DFT results

RhSn2 [Pnma]; vdW-DF2; average DOS within approximately ±0.4 eV of the Fermi level 0.478 states/eV per atom
GaAlSc₆O [I4̄m2]; DFT (LDA); average DOS within approximately ±0.4 eV of the Fermi level 0.988 states/eV per atom
CrCa₂P₃ [P1̄], (001) plane strained biaxially by -3%; DFT-r2SCAN; average DOS within approximately ±0.4 eV of the Fermi level 0.400 states/eV per atom; energy difference ΔE with respect to the unstrained lattice 10.01 meV/atom; mean in-plane stress σ∥ (positive = tensile) -2.682 GPa
Ni2Co3RuSi4 [P2/m]; DFT-r2SCAN; length of lattice vector a 4.988 Å; b 3.687 Å; unit-cell edge length c 6.475 Å; crystal density 7.080 g/cm3; avg. NN distance rNN 2.311 Å